First-principles data

(110) AlMn2Nb surface [Fm-3m, #225], 4.2 Å slab; PBE; average distance from each atom to its closest neighbor: 2.466 Å; z_max − z_min of the slab's atomic positions: 2.501 Å; shortest interatomic contact: 2.436 Å
(010) AlGa4PAs4 surface [Cm, #8], 7.9 Å slab; PBEsol; average distance from each atom to its closest neighbor: 2.396 Å; z_max − z_min of the slab's atomic positions: 6.551 Å; shortest interatomic contact: 2.328 Å
TiSiO4 (titanium orthosilicate) [Cmmm, #65], (010) surface, 12.7 Å slab; PBE; average distance from each atom to its closest neighbor: 1.819 Å; z_max − z_min of the slab's atomic positions: 12.09 Å; shortest interatomic contact: 1.707 Å
TiGe3S4Se4, sheet; PBEsol; average distance from each atom to its closest neighbor: 2.432 Å; geometric thickness (center to center of the outermost atoms): 2.955 Å; unit-cell parameter a: 6.964 Å; mean interatomic distance between titanium and its 6 nearest neighbouring atoms: 2.488 Å; mean interatomic distance between germanium and its 6 nearest neighbouring atoms: 2.490 Å
RhPd [P4/mmm], (110) surface, 9.6 Å film; PBEsol; average distance from each atom to its closest neighbor: 2.650 Å; z_max − z_min of the slab's atomic positions: 7.728 Å; shortest interatomic contact: 2.614 Å
L12 Ni3Pd [Pm-3m], (111) surface, 6.3 Å film; PBE; average distance from each atom to its closest neighbor: 2.517 Å; z_max − z_min of the slab's atomic positions: 4.305 Å; shortest interatomic contact: 2.493 Å
(010) WNb2CN2 surface [Amm2, #38], 4.4 Å slab; PBE; average distance from each atom to its closest neighbor: 2.127 Å; z_max − z_min of the slab's atomic positions: 2.763 Å; shortest interatomic contact: 2.106 Å
(0001) hcp ruthenium surface, 4.3 Å slab; PBE; average distance from each atom to its closest neighbor: 2.528 Å; z_max − z_min of the slab's atomic positions: 1.981 Å; shortest interatomic contact: 2.528 Å
Sn2TiS3Se3 [R3, #146], nanosheet, 2L; r²SCAN+D3(BJ); average distance from each atom to its closest neighbor: 2.527 Å; geometric thickness (center to center of the outermost atoms): 9.016 Å; mean layer spacing: 6.064 Å
Cs2PdC2 [P-3m1], (11-20) surface, 5.8 Å film; PBE; average distance from each atom to its closest neighbor: 2.162 Å; z_max − z_min of the slab's atomic positions: 3.716 Å; shortest interatomic contact: 1.272 Å
HfTaSe2Te2 [Pm], sheet, 3 layers; PBE+D3(BJ); average distance from each atom to its closest neighbor: 2.681 Å; geometric thickness (center to center of the outermost atoms): 16.25 Å; mean layer spacing: 6.381 Å
BAs (boron arsenide) [P-6m2, #187], nanosheet, 1-layer; rev-vdW-DF2; average distance from each atom to its closest neighbor: 1.956 Å; geometric thickness (center to center of the outermost atoms): 0.000 Å; unit-cell parameter a: 3.388 Å
(11-20) CuPt-ordered AlGaAs2 surface [R3m, #160], 4.0 Å slab; PBEsol; average distance from each atom to its closest neighbor: 2.405 Å; z_max − z_min of the slab's atomic positions: 2.513 Å; shortest interatomic contact: 2.404 Å
(11-20) eta-Hf3N2 surface [R-3m, #166], 6.4 Å slab; PBE; average distance from each atom to its closest neighbor: 2.143 Å; z_max − z_min of the slab's atomic positions: 4.764 Å; shortest interatomic contact: 2.046 Å
Ir2P (diiridium phosphide), (111)-cut slab, ~10 Å thick, outermost Ir replaced by Ni; PBE; average distance from each atom to its closest neighbor: 2.365 Å; geometric thickness (center to center of the outermost atoms): 7.327 Å; nearest-neighbor distance between a substituted site and the rest of the film: 2.330 Å
LaLuO3 (lanthanum lutetium oxide) [P3m1, #156], (11-20) surface, 3.7 Å slab; PBEsol; average distance from each atom to its closest neighbor: 2.138 Å; z_max − z_min of the slab's atomic positions: 2.558 Å; shortest interatomic contact: 2.094 Å
PbBr2 (lead(II) bromide) [P63mc, #186], nanosheet, 1-layer; rev-vdW-DF2; average distance from each atom to its closest neighbor: 3.058 Å; geometric thickness (center to center of the outermost atoms): 3.406 Å; unit-cell parameter a: 4.398 Å
(010) PtPdRb4C4 surface [C2/m, #12], 5.3 Å slab; PBEsol; average distance from each atom to its closest neighbor: 2.059 Å; z_max − z_min of the slab's atomic positions: 3.404 Å; shortest interatomic contact: 1.271 Å
(110) MoPt2-type Ni2V surface, 6.1 Å slab; PBEsol; average distance from each atom to its closest neighbor: 2.413 Å; z_max − z_min of the slab's atomic positions: 4.038 Å; shortest interatomic contact: 2.411 Å
(100) B19 IrMo surface, 8.9 Å slab; PBE; average distance from each atom to its closest neighbor: 2.628 Å; z_max − z_min of the slab's atomic positions: 6.583 Å; shortest interatomic contact: 2.618 Å
(110) Al2CuIr surface [P4/mmm, #123], 8.4 Å slab; PBEsol; average distance from each atom to its closest neighbor: 2.528 Å; z_max − z_min of the slab's atomic positions: 6.595 Å; shortest interatomic contact: 2.485 Å
Sb2Se2Te [R3m, #160], nanosheet, 3L; PBE+D3(BJ); average distance from each atom to its closest neighbor: 2.911 Å; geometric thickness (center to center of the outermost atoms): 26.10 Å; mean layer spacing: 9.571 Å
(11-20) SrBaPI surface [R3m, #160], 9.2 Å slab; PBEsol; average distance from each atom to its closest neighbor: 3.032 Å; z_max − z_min of the slab's atomic positions: 6.840 Å; shortest interatomic contact: 2.891 Å
(110) CuAu-type BiNa surface, 9.7 Å slab; PBE; average distance from each atom to its closest neighbor: 3.279 Å; z_max − z_min of the slab's atomic positions: 7.642 Å; shortest interatomic contact: 3.183 Å
InScSe3 [P3m1, #156], nanosheet, 2L; r²SCAN+D3(BJ); average distance from each atom to its closest neighbor: 2.582 Å; geometric thickness (center to center of the outermost atoms): 16.44 Å; mean layer spacing: 9.803 Å
Li2TaNbO6 [Amm2], (010) surface, 13.3 Å film; PBE; average distance from each atom to its closest neighbor: 1.898 Å; z_max − z_min of the slab's atomic positions: 12.68 Å; shortest interatomic contact: 1.781 Å
AgCuNiSn, (110) film, about 9 Å thick, with Sb for the outermost Sn; PBE; average distance from each atom to its closest neighbor: 2.607 Å; geometric thickness (center to center of the outermost atoms): 7.502 Å; nearest-neighbor distance between a substituted site and the rest of the film: 2.636 Å
(110) Heusler InCo2Fe surface, 6.2 Å slab; PBEsol; average distance from each atom to its closest neighbor: 2.472 Å; z_max − z_min of the slab's atomic positions: 4.887 Å; shortest interatomic contact: 2.440 Å
Ga2SeS, nanosheet; PBE; average distance from each atom to its closest neighbor: 2.407 Å; geometric thickness (center to center of the outermost atoms): 4.921 Å; unit-cell parameter a: 6.458 Å; mean interatomic distance between selenium and its 3 nearest neighbouring atoms: 2.492 Å; mean interatomic distance between sulfur and its 3 nearest neighbouring atoms: 2.380 Å
(11-20) CdPbTe2 surface [R-3m, #166], 11.2 Å slab; PBE; average distance from each atom to its closest neighbor: 2.978 Å; z_max − z_min of the slab's atomic positions: 9.112 Å; shortest interatomic contact: 2.891 Å
(010) monoclinic dicopper tin trisulfide surface, 17.1 Å slab; PBEsol; average distance from each atom to its closest neighbor: 2.287 Å; z_max − z_min of the slab's atomic positions: 15.65 Å; shortest interatomic contact: 2.201 Å
CsI3 (cesium triiodide) [Pnma, #62], (010) surface, 10.2 Å slab; PBEsol; average distance from each atom to its closest neighbor: 3.129 Å; z_max − z_min of the slab's atomic positions: 6.902 Å; shortest interatomic contact: 2.883 Å